Simulation summary

optB88-vdW//r²SCAN+rVV10 run on bare W(110) slab, reaction HfCp2Me2 → Hf(C5H5)2Me* + Me* (HfCp2Me2 = bis(cyclopentadienyl)dimethylhafnium), 1.13 nm² supercell (remark: r2SCAN+rVV10 missed its lab check on barriers; the adsorbed molecule has a nearly broken bond) finished: activation barrier (from the adsorbed state) = 1.80 eV
r²SCAN+rVV10 run on dried a-SiO2 with strained, exposed Si sites and 1.4 free OH/nm², reaction O-H* + GeH4 → O-GeH3* + H2, 1.45 nm² supercell (remark: this method missed its lab check on barriers; one patch of a glass that a learned potential made; the slab has a lower form) finished: activation barrier (from the adsorbed state) = 1.91 eV, transition-state energy (relative to the separated reactants) = 1.60 eV
rev-vdW-DF2//r²SCAN+rVV10 run on silicon (100) surface in the 2×1 reconstruction with one chlorine atom at each end of every dimer, etch step (*Si)2(*SiCl)SiCl + HF(g) → (*Si)2(*SiCl)SiF + HCl(g) (HF replacing Cl), 1.18 nm² surface cell (remark: r2SCAN+rVV10 missed its lab check on barriers) finished: activation barrier (from the adsorbed state) = 0.94 eV, transition-state energy (relative to the separated reactants) = 0.81 eV, reverse barrier (from the adsorbed products) = 1.09 eV
r²SCAN+rVV10 run on a-HfO2 with a surface OH coverage of 6.7 per nm², reaction O-H* + PCl3 → O-PCl2* + HCl, 1.19 nm² supercell (remark: this method missed its lab check on barriers; one patch of a glass that a learned potential made; other bonds change too) finished: activation barrier (from the adsorbed state) = 0.49 eV, transition-state energy (relative to the separated reactants) = -0.30 eV